Sn2GeSi5 [Pm] by PBE → calculated E_gap 0.28 eV
L12 TiCo3 by PBE → density of electronic states g(E) within roughly 0.2 eV on either side of the Fermi level 1.124 states/eV per atom, average vF 2.378 10⁵ m/s, near-EF spin polarization -75.18 %, largest on-site spin moment 1.105 Bohr magnetons